Computed values

Compound & Case & Functional & Remark & Result \\
\hline
gaseous SO2Cl2 & name: sulfuryl chloride & binary-encounter-Bethe (BEB) theory on Hartree-Fock orbitals with an ωB97M-V threshold & not checked against measurements & 15 eV total electron ionisation (EI) cross-section 0.376 Å² \\
gaseous ReO3Me & name: methyltrioxorhenium & binary-encounter-Bethe (BEB) theory on G0W0 levels//ωB97X-D3(BJ) & not checked against measurements & 15 eV total electron ionisation (EI) cross-section 0.746 Å²; 20 eV total electron ionisation (EI) cross-section 3.21 Å²; 30 eV total electron ionisation (EI) cross-section 6.95 Å²; 50 eV total electron ionisation (EI) cross-section 10.5 Å²; 70 eV total electron ionisation (EI) cross-section 11.6 Å²; 100 eV total electron ionisation (EI) cross-section 11.8 Å² \\
gaseous SnH3F & name: fluorotrihydridotin & binary-encounter-Bethe (BEB) theory on G0W0 levels//ωB97X-D3(BJ) & not checked against measurements & 15 eV total electron ionisation (EI) cross-section 0.503 Å²; 20 eV total electron ionisation (EI) cross-section 1.85 Å²; 30 eV total electron ionisation (EI) cross-section 3.82 Å²; 50 eV total electron ionisation (EI) cross-section 5.41 Å²; 70 eV total electron ionisation (EI) cross-section 5.80 Å²; 100 eV total electron ionisation (EI) cross-section 5.72 Å² \\
gaseous GeHF3 & name: trifluorogermane & binary-encounter-Bethe (BEB) theory on G0W0 levels//ωB97X-D3(BJ) & not checked against measurements & 15 eV total electron ionisation (EI) cross-section 0.0107 Å²; 20 eV total electron ionisation (EI) cross-section 0.891 Å²; 30 eV total electron ionisation (EI) cross-section 2.94 Å²; 50 eV total electron ionisation (EI) cross-section 5.11 Å²; 70 eV total electron ionisation (EI) cross-section 6.00 Å²; 100 eV total electron ionisation (EI) cross-section 6.37 Å² \\
gaseous AsOF2 & name: difluorooxoarsenic & binary-encounter-Bethe (BEB) theory on Hartree-Fock orbitals with an ωB97M-V threshold & not checked against measurements; its ionization threshold is unsure & 15 eV total electron ionisation (EI) cross-section 0.193 Å² \\
gaseous ZnFCl & name: chlorofluorozinc & binary-encounter-Bethe (BEB) theory on G0W0 levels//ωB97X-D3(BJ) & not checked against measurements & 15 eV total electron ionisation (EI) cross-section 0.557 Å²; 20 eV total electron ionisation (EI) cross-section 1.97 Å²; 30 eV total electron ionisation (EI) cross-section 4.17 Å²; 50 eV total electron ionisation (EI) cross-section 6.27 Å²; 70 eV total electron ionisation (EI) cross-section 6.97 Å²; 100 eV total electron ionisation (EI) cross-section 7.14 Å² \\